Computed values

With PBEsol on rescaled r2SCAN geometries (VASP), we obtain for Pt substituting for Au at the (111) coherent twin boundary in gold (Au) (Fm-3m, no. 225) (relative to the bulk site) (remark: not checked against measurements) a site energy (0.0 Å from the fault's middle, in hexagonal stacking) of 0.038 eV and a site energy (2.4 Å from the fault's middle, in cubic stacking) of 0.024 eV.